r2SCAN meta-GGA run on aluminium nitride, S_N-Mg_Al associate, charge 0 (remark: such values missed their lab check, which had only other elements) finished: initial-state Al 2p binding-energy shift from the perfect crystal (mean over 3 atoms 2.8 Å from the defect's centre) = 0.29 eV, initial-state Al 2p binding-energy shift from the perfect crystal (mean over 2 atoms 3.2 Å from the defect's centre) = -0.23 eV, initial-state Al 2p binding-energy shift from the perfect crystal (mean over 3 atoms 3.7 Å from the defect's centre) = -0.20 eV, initial-state Al 2p binding-energy shift from the perfect crystal (one atom 4.3 Å from the defect's centre) = 0.37 eV